HSE06+D3(BJ) gives C8H18N2O4 (C2/m, No. 12) (at 4.5 gigapascals) (remark: without LO-TO splitting) an ω_max(Γ) of 3220 cm^-1.
SevenNet-l3i5 (machine-learned potential) predicts that hexagonal InGaO3 (P63/mmc, No. 194) (sheared by +1.5% between the [1-100] and [0001] axes) has a strain energy of 0.731 meV/atom and a tangential stress of 1.302 GPa.
HSE predicts that Sr4Ru2CoNiSi4 (P1, No. 1) (remark: doubtful: it includes the strain energy of another functional's geometry) has a total energy with respect to the I-42m-ordered phase of 7.047 meV/atom.
r²SCAN predicts that MgCd2Sn2S5 (R-3m) has an E_form of -0.77 eV atom⁻¹.
PET-OMAD-S (machine-learned potential) predicts that Mg2Cd3S3Te2 (R3m, No. 160) (remark: without LO-TO splitting) has an ω_max(Γ) of 357 cm^-1.
SevenNet-0 (machine-learned potential) gives B7N5P2 (R3m) an average volume per atom of 7.5 Å3/atom.
SevenNet-0 (machine-learned potential) gives Nb2Co3Mo (R-3m, No. 166) a frequency of the lowest Γ-point optical mode (negative values denote imaginary frequencies) of 58.42 cm^-1.
HSE gives NaOsBr6 (R-3m, No. 166) (at 1 gigapascals) a lattice parameter a of 7.011 Å, a unit-cell edge length c of 19.12 Å, a mass per unit volume of 4.239 g/cc, a mean distance to the closest neighbouring atom of 2.632 Å and an average distance from the Na site to its 12 nearest neighbors of 3.925 Å.